CuPt3 (#47)
functional: DFT (r2SCAN)
theoretical band gap: 0.00 eV

PdCoPAs (#25)
functional: MACE-MPA-0 (machine-learned potential)
remark: doubtful: it relaxed to a cell whose proportions differ from the given one's by over 8%
mean atomic volume: 14.9 Å3/atom

HgSnSeTe (#25), [010] axis strained uniaxially by +1.5%
functional: DFT (r2SCAN)
mean atomic volume: 29.3 Å3/atom

ordered Sn0.5Ge0.5O2 (#65), -1% (001) biaxial strain
functional: DFT-PBE
lattice parameter along the a axis: 6.462 Å
lattice parameter b: 6.579 Å
c lattice constant: 3.108 Å
mass per unit volume: 6.418 g/cm3
average nearest-neighbor distance: 1.942 Å
minimum distance from O to its nearest neighbors: 1.889 Å

cubic SnBaO3 (#221), -1.2% (110) biaxial strain
functional: PET-OMAD-S (machine-learned potential)
remark: without LO-TO splitting
highest-frequency Γ mode without LO–TO splitting: 654 cm⁻¹
observed: SnBaO3 (cubic perovskite, Pm-3m): highest zone-centre phonon 723 cm⁻¹ (single crystal, LO3 mode, flux-grown, far-IR spectroscopy)

GaPb (P63/mmc)
functional: PET-OMat-S (machine-learned potential)
mean atomic volume: 27.4 Å3/atom

In3TeSeS, freestanding sheet
functional: DFT (r2SCAN)
electron affinity: 4.17 eV

CdLiF3 (#221)
functional: PET-MAD-S 1.6 (machine-learned potential)
E_f: -2.57 eV per atom